Computed values

Task: estimate the DD-RSH-CAM result for I on Se's site in In3AsSe3 (Cm) (site 2a at 0.18 0 0.09).
Answer: ε(0/1+) − Ev 1.15 eV and Ec − ε(0/1+) 0.01 eV

Task: estimate the r²SCAN result for N_O–Lu_Hf in m-HfO2 (remark: the host may rearrange around Lu_Hf–N_O(+4); the host may rearrange around Lu_Hf–N_O(+3)).
Answer: ε(3+/4+) − Ev -0.02 eV

Measurements on SiC (6H, P63mc) find a defect level above the valence band of 300 meV (for B, shallow acceptor) and a defect level above the valence band of 698 meV (for B, acceptor, hexagonal site, photoluminescence).
Task: estimate the HSE result for the B_C defect in 21R-SiC (site 3a: 0 0 0.04).
Answer: ε(0/1+) − Ev 0.10 eV, Ec − ε(0/1+) 2.63 eV, ε(1-/0) − Ev 0.91 eV and Ec − ε(1-/0) 1.82 eV

Q: What does DD-RSH-CAM give for O on N's site in α-SrCN2 (Pnma) (site 4c at 0.42 0.25 0.32)?
A: The ε(0/1+) − Ev is 4.36 eV, the Ec − ε(0/1+) is 2.03 eV, the ε(1-/0) − Ev is 4.59 eV and the Ec − ε(1-/0) is 1.80 eV.

Task: estimate the r²SCAN with HSE06 band edges result for the V_Sn defect in monoclinic TiSn9O20 (#12) (site multiplicity 4, Wyckoff letter i, coordinates 0.4, 0, 0.9).
Answer: ε(0/1+) − Ev 1.36 eV, Ec − ε(0/1+) 1.91 eV, ε(1-/0) − Ev 1.43 eV, Ec − ε(1-/0) 1.84 eV, ε(4-/3-) − Ev 2.28 eV and Ec − ε(4-/3-) 0.99 eV

Q: What does HSE give for interstitial H in Ba4Nb2TeO12 (R3m)?
A: The ε(1-/1+) − Ev is 2.60 eV and the Ec − ε(1-/1+) is 1.83 eV.

Task: estimate the r²SCAN+rVV10 with HSE06 band edges result for the Mg_Al defect in tetragonal AgAlSiSe4 (#82).
Answer: ε(1-/0) − Ev 0.17 eV and Ec − ε(1-/0) 2.77 eV

Q: What does HSE give for the H_i defect in tetragonal ZnBeSi2N4 (#82)?
A: The ε(1-/1+) − Ev is 3.65 eV and the Ec − ε(1-/1+) is 1.13 eV.

Task: estimate the HSE result for Ag vacancy in AgCd2AlS4 (I-42m) (remark: further charges may be stable).
Answer: ε(1-/1+) − Ev 0.25 eV and Ec − ε(1-/1+) 2.22 eV

Task: estimate the r²SCAN with HSE06 band edges result for the C_N defect in rhombohedral Al3O3N (#166).
Answer: ε(1+/3+) − Ev 0.42 eV, Ec − ε(1+/3+) 5.43 eV, ε(0/1+) − Ev 1.93 eV, Ec − ε(0/1+) 3.93 eV, ε(1-/0) − Ev 2.88 eV and Ec − ε(1-/0) 2.98 eV

Task: estimate the HSE result for the H_i defect in tetragonal BaLa2Sc2O7 (#136).
Answer: ε(1-/1+) − Ev 3.25 eV and Ec − ε(1-/1+) 2.08 eV

Q: What does r²SCAN+rVV10 with HSE06 band edges give for the C_As defect in tetragonal MgZnSn2As4 (#82)?
A: The ε(1-/0) − Ev is 0.02 eV and the Ec − ε(1-/0) is 0.95 eV.

Q: What does HSE give for the V_Se defect in orthorhombic BaLaAuTeSe2 (#63) (remark: further charges may be stable)?
A: The ε(0/2+) − Ev is 0.43 eV and the Ec − ε(0/2+) is 1.33 eV.

Task: estimate the r²SCAN with HSE06 band edges result for a Sm-on-Ag substitution in chalcopyrite silver aluminum disulfide (No. 122) (remark: 4f levels left out).
Answer: ε(1+/2+) − Ev 2.20 eV, Ec − ε(1+/2+) 0.95 eV, ε(0/1+) − Ev 2.74 eV and Ec − ε(0/1+) 0.42 eV

Task: estimate the HSE result for the Sc_V defect in zircon-type ScVO4 (#141).
Answer: ε(3+/4+) − Ev 0.22 eV and Ec − ε(3+/4+) 4.02 eV

Task: estimate the r²SCAN with HSE06 band edges result for the V_O defect in monoclinic MgGa4O7 (#15) (Wyckoff position 4e at (0, 0.45, 0.25)) (remark: further charges may be stable).
Answer: ε(0/2+) − Ev 2.85 eV and Ec − ε(0/2+) 1.66 eV

Q: What does HSE give for F_i–Ti_Zr in monoclinic ZrO2 (#14) (remark: Ti_Zr–F_i(+1) can rearrange into a lower defect; Ti_Zr–F_i(+1) is lower with its parts further apart; the host may rearrange around Ti_Zr–F_i(+1); a lower state of Ti_Zr–F_i(+1) may be missing; the host may rearrange around Ti_Zr–F_i(0); Ti_Zr–F_i can rearrange into a lower defect)?
A: The ε(0/1+) − Ev is 0.46 eV and the Ec − ε(0/1+) is 4.74 eV.

Q: What does DD-RSH-CAM give for the Zr_i defect in rhombohedral Sr2Zr7O16 (#148)?
A: The ε(3+/4+) − Ev is 4.33 eV, the Ec − ε(3+/4+) is 2.49 eV, the ε(2+/3+) − Ev is 4.49 eV, the Ec − ε(2+/3+) is 2.33 eV, the ε(1+/2+) − Ev is 5.11 eV and the Ec − ε(1+/2+) is 1.71 eV.

Task: estimate the DD-RSH-CAM result for Se vacancy in Ag2InGaSe4 (I-4).
Answer: ε(0/2+) − Ev 0.76 eV, Ec − ε(0/2+) 0.84 eV, ε(1-/0) − Ev 1.54 eV and Ec − ε(1-/0) 0.06 eV

Q: What does HSE give for the Sr_i defect in monoclinic SrAlF5 (#14) (remark: further charges may be stable)?
A: The ε(1+/2+) − Ev is 8.53 eV, the Ec − ε(1+/2+) is 1.29 eV, the ε(0/1+) − Ev is 9.34 eV and the Ec − ε(0/1+) is 0.48 eV.

Q: What does r²SCAN with HSE06 band edges give for the V_O defect in monoclinic Li2Ti6O13 (#12) (site multiplicity 4, Wyckoff letter i, coordinates 0.16, 0, 0.9) (remark: further charges may be stable)?
A: The ε(1+/2+) − Ev is 3.72 eV and the Ec − ε(1+/2+) is 0.91 eV.

Q: What does HSE give for N on S's site in K2ThSeS2 (C2/m)?
A: The ε(1+/2+) − Ev is 0.67 eV, the Ec − ε(1+/2+) is 2.99 eV, the ε(1-/1+) − Ev is 1.38 eV and the Ec − ε(1-/1+) is 2.28 eV.

Q: What does r²SCAN+rVV10 with HSE06 band edges give for the Li_Ca defect in orthorhombic Ca5Sn2As6 (#55) (4g (0.12, 0.24, 0))?
A: The ε(1-/0) − Ev is 0.01 eV and the Ec − ε(1-/0) is 0.79 eV.

Task: estimate the r²SCAN with HSE06 band edges result for the Si_Sb defect in rhombohedral Ba2LaSbO6 (#148).
Answer: ε(2+/3+) − Ev 0.12 eV, Ec − ε(2+/3+) 5.74 eV, ε(1+/2+) − Ev 1.25 eV, Ec − ε(1+/2+) 4.61 eV, ε(1-/0) − Ev 1.60 eV and Ec − ε(1-/0) 4.26 eV

Task: estimate the HSE result for the Ru_i defect in 2H-WS2 (#194).
Answer: ε(1+/2+) − Ev 0.32 eV, Ec − ε(1+/2+) 1.27 eV, ε(0/1+) − Ev 0.55 eV, Ec − ε(0/1+) 1.04 eV, ε(1-/0) − Ev 1.04 eV and Ec − ε(1-/0) 0.55 eV

Task: estimate the HSE result for the Be_B defect in orthorhombic YB3O6 (#72) (at (0.5, 0, 0.25) on the 4b Wyckoff position) (remark: further charges may be stable).
Answer: ε(1-/0) − Ev 0.67 eV and Ec − ε(1-/0) 6.26 eV

Q: What does HSE give for interstitial O in BiScO3 (R3c)?
A: The ε(2-/0) − Ev is 1.72 eV and the Ec − ε(2-/0) is 2.57 eV.

Task: estimate the HSE result for N on O's site in wurtzite ZnO (P63mc) (remark: the host may rearrange around N_O(+3)).
Answer: ε(0/3+) − Ev 0.49 eV and Ec − ε(0/3+) 2.04 eV

Task: estimate the DD-RSH-CAM result for interstitial Cu in C (Fd-3m).
Answer: ε(0/1+) − Ev 3.55 eV, Ec − ε(0/1+) 2.03 eV, ε(1-/0) − Ev 4.89 eV and Ec − ε(1-/0) 0.69 eV

Q: What does HSE give for the Cl_O defect in beta-TeO2 (8c position, (x, y, z) = (0.21, 0.08, 0.67))?
A: The ε(1-/1+) − Ev is 2.76 eV and the Ec − ε(1-/1+) is 0.53 eV.

Q: What does r²SCAN+rVV10 with HSE06 band edges give for the Al_i defect in rhombohedral InAlAs2 (#160) (remark: further charges may be stable)?
A: The ε(2+/3+) − Ev is 0.74 eV, the Ec − ε(2+/3+) is 0.65 eV, the ε(1+/2+) − Ev is 1.06 eV, the Ec − ε(1+/2+) is 0.33 eV, the ε(0/1+) − Ev is 1.37 eV and the Ec − ε(0/1+) is 0.01 eV.

Task: estimate the HSE result for the V_Ti defect in orthorhombic Pb5ZrTi4O15 (#35) (Wyckoff position 4e at (0, 0.3, 0.45)).
Answer: ε(0/1+) − Ev 0.35 eV, Ec − ε(0/1+) 2.85 eV, ε(1-/0) − Ev 0.68 eV, Ec − ε(1-/0) 2.52 eV, ε(4-/1-) − Ev 0.74 eV and Ec − ε(4-/1-) 2.47 eV